Relaxed structures from a DFT study of As on Al's site at the Al core of the perfect 60° dislocation in AlAs (F-43m)

They can include metastable forms and reference structures, such as a clean host or a free molecule. Learned potentials proposed many of the starting structures, and made any amorphous part.

The defect in the dipole's cell (Al287As289), relaxed in r2SCAN:
576
Lattice="18.933 -19.7561 -0.9002 22.6942 19.7561 0.4501 0 0 16.0645" pbc="T T T"
As 24.888 -0.431 -0.236
As 23.036 -3.702 -0.017
Al 18.332 -2.876 -0.029
Al 25.347 -2.869 -0.015
As 20.89 -6.99 0.146
Al 23.199 -6.167 0.117
As 16.092 -3.751 0.067
As 30.375 -3.441 0.126
As 20.665 -16.871 0.207
Al 23.039 -16.036 0.205
As 23.204 -13.566 0.229
Al 25.565 -12.773 0.239
As 25.622 -10.278 0.211
Al 20.943 -9.454 0.211
Al 27.965 -9.443 0.245
As 27.977 -6.919 0.173
Al 16.266 -6.194 0.218
Al 30.318 -6.007 0.226
Al 16.132 -16.056 0.266
As 16.287 -13.601 0.329
Al 18.592 -12.749 0.263
As 18.636 -10.291 0.264
Al 14.065 -9.498 0.391
As 14.008 -7.069 0.398
Al 11.626 -3.011 0.426
Al 32.915 -2.808 0.407
As 11.119 -0.631 0.355
As 11.775 -10.32 0.523
Al 9.462 -6.375 0.628
As 33.633 -0.418 0.561
As 40.498 -0.442 0.592
Al 36.014 0.419 0.6
As 7.141 -7.056 0.738
As 9.452 -3.992 0.756
As 36.515 2.846 0.781
Al 5.164 -2.839 0.889
Al 34.479 7.023 0.913
Al 1.231 0.449 1.046
Al 32.2 3.914 0.989
As 32.154 6.318 1.035
As 5.74 -0.424 1.081
Al 8.182 0.34 1.081
As 8.852 2.758 1.131
Al 29.842 10.29 1.12
Al 11.357 3.459 1.246
As 11.33 6.008 1.227
Al 27.564 7.107 1.208
As 13.674 9.45 1.236
As 27.535 9.525 1.215
As 25.324 6.183 1.323
Al 13.662 6.929 1.296
As 20.681 9.448 1.334
Al 16.023 10.266 1.303
Al 22.987 10.294 1.311
As 16.094 12.75 1.293
As 23.045 12.753 1.333
Al 18.453 13.56 1.342
Al 25.351 13.617 1.296
As 16.252 2.842 1.426
As 29.937 3.106 1.379
Al 25.467 3.736 1.415
As 18.411 6.152 1.371
Al 20.72 6.985 1.371
As 18.665 16.024 1.392
As 25.534 16.071 1.372
Al 21.04 16.882 1.408
As 14.418 -0.527 1.522
As 23.221 2.86 1.479
Al 18.561 3.685 1.461
Al 16.661 0.39 1.628
As 21.361 -0.441 1.709
Al 23.622 0.422 1.703
As 28.363 -0.356 1.79
As 19.522 -3.715 2.001
As 26.65 -3.616 2.037
Al 21.802 -2.879 1.961
As 24.417 -6.963 2.14
Al 19.707 -6.171 2.146
Al 14.919 -2.914 2.056
Al 29.026 -2.78 2.091
Al 19.552 -16.034 2.223
Al 22.056 -12.738 2.237
As 22.113 -10.267 2.221
Al 24.444 -9.447 2.21
As 17.425 -7.016 2.225
Al 26.747 -6.116 2.159
As 17.22 -16.904 2.259
As 19.726 -13.573 2.264
As 29.125 -10.326 2.269
Al 17.489 -9.466 2.276
As 31.486 -6.896 2.265
Al 15.184 -12.753 2.351
As 15.202 -10.312 2.384
Al 12.867 -6.264 2.422
Al 33.873 -6.157 2.394
As 12.742 -3.846 2.416
As 34.051 -3.682 2.425
Al 10.633 -9.529 2.55
Al 36.484 -2.879 2.502
Al 32.767 0.65 2.549
As 30.281 0.946 2.55
As 10.607 -7.128 2.611
As 37.067 -0.458 2.597
Al 39.426 0.418 2.606
Al 6.052 -6.211 2.77
Al 8.448 -3.103 2.801
Al 35.508 3.758 2.818
As 6.134 -3.777 2.874
As 35.582 6.189 2.899
As 33.203 3.024 2.974
As 9.015 -0.731 3.105
As 2.295 -0.405 3.056
Al 4.676 0.444 3.089
As 5.241 2.874 3.112
Al 7.676 3.628 3.136
Al 31.015 7.125 3.059
As 30.997 9.531 3.107
As 7.787 6.122 3.153
As 28.699 6.42 3.22
Al 10.161 6.901 3.218
Al 12.51 10.327 3.226
Al 26.409 10.326 3.247
As 12.665 2.73 3.285
Al 28.724 4.033 3.293
As 14.885 6.127 3.325
Al 24.174 7.013 3.335
As 17.195 9.442 3.322
As 24.126 9.464 3.312
Al 19.525 10.268 3.342
As 26.44 12.763 3.288
Al 13.133 0.265 3.431
As 26.612 2.892 3.417
Al 14.992 3.64 3.397
As 21.892 6.16 3.383
Al 17.216 6.964 3.368
As 19.594 12.736 3.352
Al 21.924 13.581 3.351
As 22.131 16.04 3.412
Al 24.469 16.921 3.395
As 19.77 2.858 3.492
Al 22.05 3.703 3.474
As 17.89 -0.441 3.68
As 24.791 -0.435 3.746
Al 20.16 0.412 3.686
Al 27.021 0.459 3.72
As 23.029 -3.708 3.997
Al 18.335 -2.873 3.987
Al 25.334 -2.857 4.006
Al 23.196 -6.17 4.133
As 16.094 -3.746 4.083
As 20.661 -16.873 4.226
Al 23.036 -16.037 4.222
As 23.203 -13.567 4.245
As 25.622 -10.277 4.227
Al 20.941 -9.455 4.227
As 20.887 -6.992 4.161
As 27.978 -6.913 4.189
Al 16.271 -6.189 4.234
Al 30.319 -5.998 4.248
As 30.382 -3.428 4.163
Al 16.132 -16.057 4.28
As 16.287 -13.601 4.344
Al 25.564 -12.772 4.255
Al 18.591 -12.75 4.278
As 18.635 -10.291 4.279
Al 27.965 -9.439 4.259
Al 14.075 -9.484 4.407
As 14.014 -7.058 4.414
Al 11.627 -3.009 4.443
Al 32.93 -2.78 4.42
As 11.12 -0.629 4.37
As 11.787 -10.294 4.536
Al 9.464 -6.373 4.646
As 33.629 -0.394 4.567
As 40.471 -0.438 4.623
Al 36 0.413 4.604
As 7.142 -7.052 4.757
As 9.453 -3.99 4.772
As 36.523 2.838 4.798
Al 5.167 -2.839 4.906
Al 34.493 7.053 4.924
Al 32.149 3.986 5.011
As 32.173 6.381 5.035
As 5.746 -0.425 5.099
Al 8.187 0.34 5.098
Al 1.216 0.447 5.07
As 8.854 2.758 5.147
Al 29.843 10.293 5.142
As 11.331 6.009 5.244
Al 30.222 0.993 5.274
As 29.848 3.358 5.278
Al 11.359 3.46 5.263
As 25.322 6.192 5.343
Al 13.664 6.93 5.313
Al 27.56 7.127 5.266
As 13.675 9.451 5.253
As 27.532 9.542 5.255
Al 16.023 10.271 5.322
Al 22.99 10.292 5.329
As 16.091 12.759 5.317
As 23.049 12.75 5.35
Al 25.353 13.617 5.312
As 16.252 2.841 5.443
Al 25.456 3.744 5.41
As 18.413 6.15 5.388
Al 20.722 6.983 5.387
As 20.684 9.446 5.351
Al 18.451 13.564 5.362
As 18.655 16.03 5.417
As 25.537 16.069 5.388
Al 21.032 16.883 5.428
As 14.418 -0.527 5.538
As 23.214 2.862 5.499
Al 18.561 3.684 5.478
Al 16.662 0.389 5.644
As 21.36 -0.439 5.736
As 28.259 -0.333 5.734
Al 23.622 0.424 5.732
As 19.523 -3.715 6.017
As 26.628 -3.643 6.049
Al 21.802 -2.877 5.977
Al 14.919 -2.914 6.072
Al 28.963 -2.723 6.077
Al 19.544 -16.036 6.24
As 22.108 -10.272 6.237
Al 24.439 -9.454 6.227
As 17.427 -7.014 6.242
As 24.407 -6.974 6.155
Al 19.708 -6.17 6.162
Al 26.733 -6.127 6.176
As 17.21 -16.906 6.277
As 19.722 -13.575 6.279
Al 22.051 -12.741 6.253
As 29.124 -10.324 6.284
Al 17.492 -9.464 6.293
As 31.485 -6.893 6.282
Al 15.185 -12.748 6.365
As 15.205 -10.308 6.399
Al 12.867 -6.264 6.439
Al 33.866 -6.136 6.416
As 12.742 -3.846 6.432
As 34.027 -3.653 6.46
Al 36.463 -2.872 6.525
Al 32.493 0.704 6.482
Al 10.634 -9.53 6.567
As 10.607 -7.128 6.629
As 36.996 -0.445 6.64
Al 39.382 0.42 6.636
Al 6.054 -6.209 6.789
Al 8.45 -3.102 6.819
Al 35.486 3.769 6.813
As 6.136 -3.776 6.892
As 33.199 3.028 6.939
As 35.584 6.199 6.906
As 9.018 -0.73 7.122
As 2.297 -0.41 7.069
Al 4.678 0.443 7.103
As 5.24 2.874 7.127
Al 31.021 7.118 7.077
As 30.998 9.526 7.128
Al 7.676 3.628 7.152
As 7.787 6.122 7.169
Al 10.161 6.902 7.233
Al 12.51 10.33 7.242
As 12.666 2.73 7.302
Al 28.731 3.984 7.301
As 14.886 6.127 7.342
As 28.712 6.386 7.271
As 17.197 9.442 7.338
As 24.125 9.464 7.333
Al 26.403 10.341 7.277
As 26.439 12.774 7.311
Al 13.136 0.265 7.448
As 26.588 2.929 7.438
Al 14.993 3.64 7.414
As 21.889 6.161 7.402
Al 17.218 6.964 7.384
Al 24.171 7.013 7.356
Al 19.527 10.267 7.359
As 19.597 12.734 7.367
Al 21.927 13.579 7.367
As 22.134 16.038 7.426
Al 24.472 16.916 7.412
As 19.768 2.858 7.51
Al 22.046 3.705 7.492
As 17.885 -0.443 7.698
Al 20.153 0.411 7.705
Al 27.075 0.525 7.698
As 24.846 -0.418 7.77
As 23.03 -3.702 8.013
Al 18.333 -2.875 8.003
Al 25.337 -2.855 8.015
Al 23.196 -6.168 8.149
As 16.093 -3.749 8.1
As 20.659 -16.873 8.239
Al 23.035 -16.038 8.236
As 25.62 -10.281 8.243
Al 20.941 -9.455 8.243
As 20.887 -6.991 8.177
As 27.972 -6.922 8.203
Al 16.269 -6.192 8.25
As 30.342 -3.427 8.156
Al 16.116 -16.058 8.292
As 23.201 -13.568 8.26
Al 18.588 -12.751 8.294
Al 25.563 -12.775 8.27
As 18.634 -10.292 8.296
Al 27.963 -9.444 8.275
Al 30.305 -5.991 8.256
As 16.282 -13.602 8.359
Al 14.07 -9.491 8.422
As 14.011 -7.064 8.429
Al 32.864 -2.738 8.441
As 11.122 -0.629 8.389
Al 11.628 -3.009 8.46
As 11.782 -10.309 8.551
As 40.476 -0.441 8.625
As 33.406 -0.301 8.571
Al 35.865 0.445 8.621
Al 9.464 -6.373 8.663
As 7.143 -7.053 8.775
As 9.454 -3.99 8.789
As 36.496 2.85 8.803
Al 5.167 -2.84 8.924
Al 34.485 7.035 8.937
Al 32.183 3.93 8.987
As 32.169 6.334 9.049
As 5.745 -0.426 9.115
Al 8.186 0.339 9.115
Al 1.217 0.448 9.078
As 8.854 2.758 9.164
As 29.92 3.138 9.216
Al 29.844 10.292 9.159
Al 11.359 3.46 9.278
As 11.331 6.009 9.259
Al 13.663 6.93 9.328
Al 27.559 7.132 9.282
As 13.675 9.452 9.268
As 27.532 9.545 9.277
Al 16.021 10.273 9.335
Al 22.991 10.291 9.349
As 16.092 12.76 9.326
Al 25.354 13.613 9.339
Al 25.446 3.75 9.439
As 18.414 6.15 9.406
As 25.321 6.197 9.366
Al 20.723 6.983 9.407
As 20.685 9.446 9.369
As 23.049 12.75 9.369
Al 18.452 13.565 9.374
As 18.658 16.029 9.425
As 25.538 16.066 9.409
Al 21.033 16.881 9.44
As 16.253 2.841 9.461
As 23.209 2.861 9.519
Al 18.563 3.683 9.497
As 14.42 -0.528 9.557
As 21.363 -0.44 9.749
Al 16.664 0.389 9.664
Al 23.625 0.423 9.735
As 28.262 -0.369 9.756
As 19.522 -3.715 10.033
Al 21.802 -2.879 9.992
As 26.623 -3.656 10.064
Al 14.92 -2.916 10.089
Al 28.967 -2.766 10.107
Al 30.22 0.932 10.122
Al 24.437 -9.457 10.242
As 24.404 -6.978 10.171
Al 19.707 -6.171 10.178
Al 26.731 -6.137 10.19
As 17.204 -16.904 10.287
Al 19.54 -16.036 10.252
As 19.72 -13.576 10.295
Al 22.05 -12.743 10.269
As 22.107 -10.274 10.253
As 29.125 -10.326 10.299
Al 17.491 -9.464 10.309
As 17.426 -7.014 10.258
As 31.483 -6.889 10.289
Al 15.188 -12.745 10.383
As 15.205 -10.307 10.416
Al 33.865 -6.132 10.419
As 12.742 -3.85 10.449
As 34.03 -3.646 10.443
Al 12.866 -6.268 10.455
Al 36.466 -2.866 10.529
Al 10.633 -9.537 10.581
As 10.606 -7.135 10.645
As 36.994 -0.435 10.6
Al 39.381 0.422 10.624
Al 6.053 -6.214 10.807
Al 8.448 -3.106 10.835
Al 32.658 0.688 10.751
Al 35.512 3.778 10.841
As 6.135 -3.781 10.909
As 35.588 6.205 10.927
As 33.221 3.056 10.974
As 9.015 -0.733 11.139
As 2.295 -0.405 11.081
Al 4.677 0.444 11.117
As 5.24 2.874 11.142
Al 31.032 7.103 11.082
As 30.999 9.512 11.141
Al 7.675 3.628 11.168
Al 28.774 3.937 11.228
As 7.786 6.121 11.185
Al 10.161 6.901 11.248
As 12.664 2.729 11.318
As 28.732 6.34 11.257
Al 12.509 10.332 11.255
Al 26.412 10.32 11.308
As 26.442 12.758 11.336
As 26.614 2.906 11.438
Al 14.991 3.639 11.43
As 14.884 6.126 11.357
As 21.893 6.159 11.423
Al 17.215 6.964 11.399
Al 24.175 7.014 11.378
As 17.194 9.442 11.351
As 24.126 9.464 11.355
Al 19.523 10.269 11.373
As 19.595 12.735 11.381
Al 21.924 13.58 11.382
As 22.133 16.039 11.439
Al 24.469 16.922 11.425
Al 13.132 0.263 11.464
As 19.773 2.857 11.531
Al 22.052 3.702 11.516
As 17.896 -0.442 11.717
Al 20.168 0.411 11.726
Al 27.04 0.484 11.718
As 24.819 -0.439 11.787
As 23.026 -3.71 12.03
Al 18.335 -2.875 12.02
Al 25.335 -2.872 12.032
As 16.094 -3.748 12.117
As 20.885 -6.993 12.194
As 27.976 -6.923 12.219
Al 23.194 -6.173 12.165
As 30.366 -3.431 12.179
As 20.657 -16.871 12.253
Al 16.13 -16.055 12.313
Al 23.034 -16.038 12.251
As 23.201 -13.568 12.276
Al 25.563 -12.775 12.286
Al 18.59 -12.75 12.311
As 18.634 -10.292 12.312
As 25.621 -10.281 12.259
Al 20.94 -9.456 12.26
Al 27.965 -9.445 12.291
Al 16.269 -6.192 12.267
Al 30.315 -5.999 12.273
As 16.286 -13.6 12.377
Al 14.07 -9.492 12.439
As 14.011 -7.064 12.447
As 11.12 -0.633 12.404
Al 11.626 -3.014 12.475
Al 32.916 -2.78 12.459
As 11.781 -10.309 12.569
As 40.467 -0.435 12.627
Al 9.462 -6.381 12.679
As 33.644 -0.396 12.67
Al 36.008 0.424 12.653
As 7.142 -7.068 12.791
As 9.451 -3.997 12.806
As 36.518 2.85 12.83
Al 5.166 -2.838 12.938
Al 32.183 3.941 13.017
Al 34.487 7.036 12.957
As 5.745 -0.424 13.129
Al 8.185 0.34 13.13
Al 1.213 0.45 13.088
As 32.169 6.34 13.071
As 8.854 2.758 13.179
As 29.917 3.127 13.206
Al 29.846 10.275 13.174
Al 11.358 3.46 13.294
As 11.33 6.009 13.275
Al 13.662 6.93 13.343
Al 27.598 7.049 13.307
As 13.674 9.452 13.282
As 27.549 9.481 13.296
Al 16.021 10.273 13.347
As 16.09 12.761 13.333
Al 25.349 13.623 13.347
Al 25.476 3.74 13.443
As 18.41 6.15 13.42
As 25.333 6.184 13.383
Al 20.718 6.984 13.42
As 20.68 9.447 13.383
Al 22.985 10.293 13.364
As 23.046 12.752 13.383
Al 18.449 13.567 13.386
As 18.657 16.034 13.432
As 25.535 16.074 13.421
As 16.25 2.84 13.476
As 23.234 2.857 13.537
Al 18.559 3.683 13.512
Al 21.034 16.885 13.452
As 14.416 -0.53 13.571
Al 16.66 0.387 13.676
As 21.383 -0.437 13.776
As 28.277 -0.384 13.758
Al 23.652 0.421 13.773
Al 30.311 0.851 13.873
Al 21.806 -2.879 14.011
As 19.525 -3.714 14.051
As 26.627 -3.663 14.08
Al 14.917 -2.918 14.105
Al 28.973 -2.78 14.121
As 24.405 -6.979 14.187
Al 19.708 -6.17 14.195
Al 26.733 -6.142 14.205
As 17.217 -16.903 14.308
Al 19.549 -16.035 14.272
As 19.723 -13.575 14.312
Al 22.053 -12.742 14.286
As 22.108 -10.273 14.269
As 29.124 -10.326 14.317
Al 17.491 -9.464 14.326
Al 24.438 -9.457 14.258
As 17.426 -7.014 14.275
As 31.487 -6.898 14.308
Al 15.187 -12.748 14.4
As 15.204 -10.309 14.433
Al 33.872 -6.156 14.441
Al 12.863 -6.271 14.471
As 12.74 -3.852 14.465
As 34.049 -3.679 14.472
Al 36.484 -2.879 14.55
Al 10.629 -9.544 14.6
As 10.603 -7.141 14.662
As 37.06 -0.456 14.65
Al 39.423 0.419 14.658
Al 32.682 0.663 14.688
Al 6.052 -6.212 14.817
Al 8.448 -3.104 14.85
As 6.134 -3.778 14.923
Al 35.505 3.773 14.86
As 35.585 6.2 14.946
As 33.212 3.037 14.996
As 2.294 -0.404 15.093
Al 4.675 0.445 15.131
Al 31.032 7.09 15.108
As 9.014 -0.731 15.154
As 5.239 2.875 15.157
Al 7.675 3.628 15.183
As 7.786 6.122 15.201
As 30.994 9.499 15.162
As 12.664 2.729 15.334
Al 28.819 3.799 15.305
As 28.765 6.235 15.309
Al 10.16 6.901 15.265
Al 12.51 10.326 15.272
Al 26.405 10.332 15.292
As 26.438 12.767 15.336
Al 14.99 3.64 15.445
As 14.884 6.127 15.373
As 21.888 6.16 15.432
Al 17.214 6.965 15.414
Al 24.17 7.009 15.386
As 17.193 9.443 15.365
As 24.125 9.461 15.363
Al 19.522 10.27 15.389
As 19.593 12.737 15.394
Al 21.922 13.583 15.397
Al 24.469 16.923 15.441
Al 13.133 0.264 15.479
As 19.772 2.858 15.541
As 26.615 2.897 15.47
Al 22.052 3.704 15.523
As 22.132 16.042 15.453
As 17.885 -0.444 15.728
Al 20.154 0.41 15.734
Al 27.124 0.505 15.744
